In experiments on Fe3Si (Fm-3m), the ordered moment is 2.15 μB (Cu2MnAl type, for Fe, Fe II site). Calculations on cubic Fe3Si (triiron silicide) [Fm-3m, No. 225] with mBEEF (remark: doubtful: the cells may be in different spin or electronic states, so their differences needn't come from the stated change) yield a largest spin moment on one atom of 2.633 μB.
With BEEF-vdW, we obtain for a (10-10) slab of ZnRhY (film thickness ~12 Å, plane indexed on the ordered lattice, Pd replacing the outermost Rh atoms) (remark: doubtful) a density of states within about 0.2 eV of the Fermi level of 0.513 states/eV per atom.
With OFR2, we obtain for v_Rh^{0} in cubic RhMnNb6 [Pm-3, No. 200] (32-atom simulation cell, with respect to the elemental phases) (remark: doubtful: it includes the strain energy of another functional's geometry) a formation energy of 4.7 eV.
Calculations on the (110) surface of half-Heusler LiZnAs [F-43m] (8.3 Å film) with r2SCAN yield an electron affinity of 2.8 eV.
With r2SCAN, we obtain for a (010) slab of Co2Ge3 (thickness ≈ 10 Å, Al substituted for the outermost Ge) a work function of 4.5 eV.
With r2SCAN, we obtain for the monoclinic NbTa6 (100) surface [C2/m, No. 12] (10.3 Å thick film) a work function of 4.1 eV.
With AK13, we obtain for H substituting for O (4-fold site) in HfO2 [Pca21] (1 in 16) a net spin moment of the cell of 1 μB and a largest spin moment on one atom of 0.248 μB.
Calculations on tetragonal Ga5FeTa [P4/mmm, No. 123] with r2SCAN yield a lattice constant a of 4.032 Å, a lattice constant c of 6.521 Å, a density of 9.170 g/cm³, a mean distance to the nearest neighbour of 2.515 Å and a mean distance from Ta to its 12 nearest neighbours of 2.829 Å.